Simulation summary

Calculations on Zr incorporated on the Hf sublattice in hafnium niobium carbide HfNbC$_{2}$ [Pmmm] (biaxially strained by +0.8% in the (100) plane ({110} in cubic notation), substituted fraction 1/8) with PET-OMat-S (machine-learned potential) yield a substitution energy of 0.18 eV.

With DFT (PBE), we obtain for Ga incorporated on the Si sublattice in PbSiGe$_{2}$ [P$\bar{4}$m2] (substituted fraction x = 1/8) (remark: doubtful: it includes the strain energy of another functional's geometry) a substitution energy of -0.40 eV.